First-principles data

Calculations on the gas-phase reaction AlI2 → AlI + I with ωB97M(2)//PBE0-D3(BJ) (remark: not checked against measurements) yield a bond dissociation enthalpy at 298 K of 152.0 kJ/mol.

Calculations on an isolated neutral F–Re atom pair (state: lowest found, energy reference: free atoms) with scalar-relativistic MP2 (remark: not checked against measurements) yield an interaction energy (0.2 Å apart) of 10500.6 eV, an interaction energy (0.3 Å apart) of 4162.6 eV, an interaction energy (0.35 Å apart) of 2762.1 eV, an interaction energy (0.4 Å apart) of 1902.2 eV, an interaction energy (0.45 Å apart) of 1352.1 eV and an interaction energy (0.5 Å apart) of 981.1 eV.